Formula  Space group  System  Functional  Remark  Result
Ru4Pt3  I4/mmm  (001) surface  r²SCAN  on (001), nearest to Pt  r²SCAN barrier height ΔE‡ for dissociating adsorbed H2S 0.18 eV; H2S dissociated-state energy with the fragments next to each other (r2SCAN meta-GGA) -1.32 eV; DFT-r2SCAN transition-state energy for bond cleavage in H2S -0.44 eV
BaMg9Pt2(101) slab  I4_1/amd, #141  -  r²SCAN  on the Mg side of (101), nearest to Mg  r²SCAN barrier height ΔE‡ for dissociating adsorbed H2S 0.02 eV; DFT-r2SCAN transition-state energy for bond cleavage in H2S -0.33 eV
CoNi2(0001) slab  P6_3/mmc, #194  -  r²SCAN  on (0001), nearest to Ni  r²SCAN barrier height ΔE‡ for dissociating adsorbed H2S 0.08 eV; DFT-r2SCAN transition-state energy for bond cleavage in H2S -0.4 eV
Hf7Pd35Te12(010) slab  Cmmm, #65  -  r²SCAN  on the second side of (010), next to Te  r²SCAN barrier height ΔE‡ for dissociating adsorbed H2S 1.92 eV; dissociative adsorption barrier of gas-phase H2S (r2SCAN) 1.82 eV; H2S dissociated-state energy with the fragments next to each other (r2SCAN meta-GGA) 1.59 eV; DFT-r2SCAN transition-state energy for bond cleavage in H2S 1.82 eV
Co28Ni  I-43m  (100) surface  r²SCAN  on (100), nearest to Co  r²SCAN barrier height ΔE‡ for dissociating adsorbed H2S 0.18 eV; DFT-r2SCAN transition-state energy for bond cleavage in H2S -0.64 eV
Co2NiSn3  Cmmm  (001) surface  r²SCAN  on the Co2NiSn side of (001), nearest to Co  r²SCAN barrier height ΔE‡ for dissociating adsorbed H2S 0.11 eV; DFT-r2SCAN transition-state energy for bond cleavage in H2S -0.34 eV
Co2NiSb3(11-20) slab  P6_3/mcm, #193  -  r²SCAN  on (11−20), nearest to Co  r²SCAN barrier height ΔE‡ for dissociating adsorbed H2S 0.38 eV; DFT-r2SCAN transition-state energy for bond cleavage in H2S -0.22 eV
Pd5AlTe  P4/mmm  (001) surface  r²SCAN  on (001), next to Pd  r²SCAN barrier height ΔE‡ for dissociating adsorbed H2S 0.21 eV; DFT-r2SCAN transition-state energy for bond cleavage in H2S -0.17 eV
RhPd2As6(100) slab  P2_1/c, #14  -  r²SCAN  on the first side of (100), S next to Pd, H to As  r²SCAN barrier height ΔE‡ for dissociating adsorbed H2S 0.34 eV; H2S dissociated-state energy with the fragments next to each other (r2SCAN meta-GGA) -0.34 eV; DFT-r2SCAN transition-state energy for bond cleavage in H2S -0.17 eV